At the HSE06+D3(BJ) level, Sn₃SSe₃Te₂ (P3m1, #156) shows a density of states within about 0.2 eV of the Fermi level of 0.123 states/eV per atom.
At the HSE06 level, Ca₂LaScCu₂Se₆ (Pm, #6) shows a lattice constant a of 8.333 Å, a lattice constant b of 4.005 Å, a lattice constant c of 8.897 Å, a density of 4.949 g/cm³, a mean distance to the nearest neighbour of 2.678 Å and a β of the conventional cell of 102.2 °.
At the r2SCAN+D3(BJ) level, Pd₄Te₃SeCl₈ (Cm, #8) shows a mean electron effective mass of 0.73 m_e.
At the r2SCAN level, Hf₂CoSi₂ (C2/m, #12) shows a shortest distance from Hf to its first shell of neighbours of 2.647 Å and a longest distance from Hf to its first shell of neighbours of 3.474 Å.
At the r2SCAN+rVV10 level, V₂Se₅ (Pmmn, #59) shows a volume of 28.3 Å³/atom.
At the DD-RSH-CAM level, bromoform (CHBr3) (P63) shows a calculated smallest direct gap of 7.191 eV.
According to DD-r2SCANH, SiCl₃At (Pmn2₁, #31) (keeping the SiBr₃At lattice) has a calculated smallest direct gap of 6.963 eV.
According to r2SCAN, Rh₃Zn₂As (P3̄m1, #164) has a density of states within about 0.2 eV of the Fermi level of 0.394 states/eV per atom.
At the SG4 level, Hg₃Zn₃Se₄Te₂ (Cm, #8) (+1.6% equibiaxial strain in (100)) shows a volume of 27.7 Å³/atom.
At the LDA level, NbPt₂SSe₅ (P3m1, #156) (remark: doubtful: it includes the strain energy of another functional's geometry) shows a formation energy of -0.55 eV/atom.
According to GW (G0W0 from HSE06), Bi₆O₈Se (R3̄, #148) has a calculated band gap of 3.06 eV.
At the PBEsol level, MoCo₄Pt (F4̄3m, #216) (+1% equibiaxial strain in (001)) shows an energy relative to the unstrained cell of 3.165 meV/atom and a mean in-plane stress, positive in tension of 4.290 GPa.
According to N12, ScCuAl₄Ge₂ (R3̄m, #166) has a density of states within about 0.2 eV of the Fermi level of 0.211 states/eV per atom.
At the LDA level, ZnZr₄In₅ (P4/mmm, #123) (remark: doubtful: it includes the strain energy of another functional's geometry) shows a formation energy of -0.27 eV/atom.
According to PBEsol, In3Al3P2Sb3As (P1) has a mean electron effective mass of 0.06 m_e.
At the MACE-MPA-0 (machine-learned potential) level, RbIrAsO₆ (P312, #149) (remark: without LO-TO splitting) shows a highest zone-center phonon frequency of 640 cm-1.